Computed values

* Hf diffusion in bulk Rh: RPBE (remark: the same calculation in r2SCAN missed its lab check) energy of substitutional Hf above the most favourable Hf configuration there 0.00 eV, energy difference between the substitutional Hf–vacancy pair on Rh sites and the most stable state of Hf there 1.57 eV